{"formula": "MgAl2GeO6", "sg": "R-3", "xc": "r2SCAN", "bulk modulus B0 [GPa]": 232}
{"formula": "Sr3Y2Si3", "sg": "P21/c", "xc": "r2SCAN", "volume [Å³/atom]": 30.7}
{"formula": "calcium borohydride", "sg": "P4̄n2", "xc": "r2SCAN", "volume [Å³/atom]": 11.3}
{"formula": "Pt₂CoAl", "sg": "P4/mmm", "xc": "r2SCAN", "volume [Å³/atom]": 13.8}